[r2SCAN+rVV10] Zr3SeS5 (No. 157): theoretical minimum direct band gap = 1.65 eV
[DFT-HSE06] OF2 (No. 41): theoretical minimum direct band gap = 5.56 eV
[DFT-HSE06] OsSiS (Pmn21): theoretical minimum direct band gap = 1.81 eV, theoretical Eg^SOC = 1.23 eV, crystallographic density Dx = 9.20 g/cc, energy relative to competing phases = 105 meV/atom
[DFT-HSE06] KNaAl2Sb8 (No. 31): theoretical minimum direct band gap = 0.69 eV
[r2SCAN+rVV10] altaite (PbTe), non-spin-polarized: theoretical minimum direct band gap = 1.02 eV [lab value: PbTe (rocksalt, Fm-3m): smallest direct gap 0.32 eV (300 K)]
[DFT-HSE06] Hf2Co2SnTe (No. 115): theoretical minimum direct band gap = 1.34 eV
[DFT-HSE06] ZrSiO4 (No. 63): theoretical minimum direct band gap = 4.88 eV
[DFT-HSE06] Cd2PCl (I-42d): theoretical minimum direct band gap = 2.03 eV